Relaxed structures from a DFT study of Ni substituting for Ti at the coherent interface of C54 TiSi2(001) with O-terminated α-quartz SiO2(0001)

They can include metastable forms and reference structures, such as a clean host or a free molecule. Learned potentials proposed many of the starting structures, and made any amorphous part.

A slab (NiO36Si53Ti18, net moment 0.9 μB), relaxed in r2SCAN with the first 18 atoms held:
108
Lattice="7.1153 4.1324 0 -7.1577 4.1324 0 0 0 37.04" pbc="T T F"
Si -4.676 4.954 15.169
Si 0.068 4.98 15.175
Si 4.831 4.99 15.181
O -5.15 3.595 15.866
O -0.385 3.609 15.864
O 4.371 3.619 15.863
O 2.377 1.972 16.343
O -2.396 1.996 16.363
O -0.05 6.122 16.351
Ti -0.74 3.095 17.642
Ti 4.021 3.1 17.641
Ti 1.616 7.224 17.646
Si -3.191 1.908 17.869
Si 1.578 1.91 17.852
Si -0.834 6.043 17.862
Si -0.539 0.388 18.054
Si -2.941 4.523 18.057
Si 1.821 4.516 18.051
O -0.458 1.627 6.486
O -2.864 5.767 6.491
O 1.909 5.771 6.487
O -0.681 2.888 7.469
O 4.079 2.896 7.476
O 1.688 7.03 7.473
Si -0.054 1.504 8.046
Si -2.456 5.641 8.05
Si 2.309 5.642 8.048
O 1.453 1.466 8.559
O -0.947 5.594 8.556
O 3.815 5.596 8.563
O -0.904 0.633 9.108
O -3.308 4.774 9.113
O 1.453 4.773 9.105
Si -4.785 4.985 9.726
Si -0.023 4.981 9.72
Si 4.736 4.978 9.726
O -5.321 3.572 10.293
O -0.554 3.565 10.285
O 4.199 3.567 10.295
O -2.348 1.848 10.998
O 2.396 1.857 10.997
O 0.001 5.983 10.993
Si -1.418 3.039 11.551
Si 3.329 3.042 11.558
Si 0.926 7.174 11.555
O 0.027 0.054 12.185
O -2.357 4.19 12.173
O 2.397 4.194 12.188
O -0.423 2.546 12.726
O 4.318 2.54 12.734
O 1.921 6.68 12.73
Si 0.103 1.163 13.361
Si -2.299 5.29 13.355
Si 2.457 5.301 13.365
O 1.61 1.321 13.904
O -0.797 5.472 13.904
O 3.959 5.485 13.915
O -0.771 0.734 14.65
O -3.164 4.827 14.639
O 1.584 4.858 14.649
Ti -4.343 5.243 20.009
Ti 0.413 5.24 19.998
Ti 5.171 5.244 20.007
Si -4.339 2.507 20.065
Si 0.423 2.502 20.057
Si -1.962 3.817 20.088
Si 2.792 3.815 20.091
Si -1.978 6.642 20.059
Si 0.396 7.951 20.085
Ti 0.437 1.104 22.206
Si -1.92 2.489 22.202
Si 2.846 2.49 22.21
Si -4.373 3.85 22.191
Si 0.391 3.846 22.17
Si 5.134 3.855 22.176
Ti -1.974 5.244 22.204
Ti 2.791 5.24 22.21
Si 0.444 6.616 22.186
Si -0.802 1.755 24.317
Ti -3.148 3.177 24.345
Ti 1.598 3.157 24.333
Si -0.726 4.573 24.299
Si 4.011 4.558 24.344
Si 1.549 5.918 24.339
Ti -0.786 7.31 24.298
Si -5.498 4.566 24.351
Si -3.198 5.911 24.359
Ti -0.8 3.177 26.41
Si 6.42 4.528 26.441
Si 1.671 4.568 26.435
Si -0.892 5.919 26.385
Si 1.605 1.794 26.526
Ti -5.485 3.166 26.521
Ti 3.974 3.179 26.525
Si -3.115 4.557 26.534
Si 3.93 5.907 26.469
Ni 0.345 5.265 28.153
Ti -1.89 1.143 28.534
Si 0.371 2.59 28.531
Si -1.806 4.123 28.624
Si -1.802 6.62 28.618
Si 2.712 3.991 28.666
Ti -4.376 5.172 28.711
Si 2.855 6.479 28.692
Si 0.345 7.919 28.674
Si -2.681 2.884 30.407
Ti -0.225 1.295 30.539
Si 1.746 2.8 30.468
